crystal; space group; method; remark; energy of formation [eV/atom]
CdIn2GeO6; R-3, no. 148; DFT-LDA; -; -1.7
HfZr4Se10; P-3m1; DFT-LDA; doubtful: it includes the strain energy of another functional's geometry; -1.3
ZnTlAlS3Te; P1, no. 1; r2SCAN+rVV10; -; -0.7
NbWSe2Te2; P3m1, no. 156; HSE06 hybrid DFT; doubtful: it includes the strain energy of another functional's geometry; -0.5
magnesium zinc silicide Mg2ZnSi; Amm2, no. 38; r2SCAN+D3(BJ); doubtful: it includes the strain energy of another functional's geometry; -0.1
Li2AlRhO4; P2/m; r2SCAN meta-GGA; -; -2.2
CsRbAg2S2; P4mm; HSE06 hybrid DFT; -; -0.7
BaRu2Sb2; I4/mmm; PBEsol+SOC; doubtful: it includes the strain energy of another functional's geometry; -0.4
Ni-Au-Ag compound NiAu4Ag; P4/mmm, no. 123; r2SCAN meta-GGA; -; 0.0
Sr-La-Al compound Sr2LaAl9; R-3m, no. 166; DFT-LDA; -; -0.3
Mg-Hf-Au compound MgHf2Au3; P4/mmm, no. 123; HSE06 hybrid DFT; -; -0.5
Rb2SeBr4I2; C2/m; r2SCAN+D4+SOC; -; -1.1
In4PAsSb2; P-42m, no. 111; DFT (PBEsol); -; -0.1
Hf-Zr-Pt-In compound HfZr2Pt3In3; Amm2, no. 38; DFT-LDA; doubtful: it includes the strain energy of another functional's geometry; -0.8
CSi5; C2/m, no. 12; DFT-LDA; doubtful: it includes the strain energy of another functional's geometry; 0.2
zinc nickel arsenide Zn2Ni3As; R-3m, no. 166; MACE-MPA-0 (machine-learned potential); -; -0.2
cadmium zinc sulfide CdZn4S5; R3m, no. 160; DFT (PBEsol); -; -0.8
V6CO2; P-31m, no. 162; LAK; doubtful: it includes the strain energy of another functional's geometry; -1.1
SrPbTe2; R-3m; rSCAN; doubtful: it includes the strain energy of another functional's geometry; -1.2
Nb4AlGeC2; P-6m2, no. 187; PET-OMat-S (machine-learned potential); -; -0.5
Sc4As3Se; Pm-3m; SCAN+rVV10; -; -1.7
Cu2CdGeTe4; I-42m; PET-OMAD-S (machine-learned potential); -; -0.1
Fe-Pd-Ni compound FePdNi; I4mm, no. 107; MACE-MPA-0 (machine-learned potential); -; 0.0
Cd8SeTe7; P-42m, no. 111; DFT (PBEsol); -; -0.4
Pb4S2SeTe; Cm; r2SCAN meta-GGA; -; -0.6
MgLaCuGa; F-43m; MS-B86bl; -; -0.3
Ba3SiO5; I4/mcm, no. 140; mBEEF; -; -3.2
Mg3MnFe2Pt6; Cmmm; HSE06 hybrid DFT; not the ground state; -0.8
C15 TaV2; Fd-3m; PET-MAD-S 1.6 (machine-learned potential); -; -0.1
tantalum vanadium nitride TaVN2; P321, no. 150; PET-OMAD-S (machine-learned potential); -; -1.2
Sc-Ru-Zn-Ga compound Sc2Ru4ZnGa; P4/mmm, no. 123; r2SCAN+rVV10; doubtful: it includes the strain energy of another functional's geometry; -0.3
Mg2STe; R3m, no. 160; r2SCAN meta-GGA; -; -1.3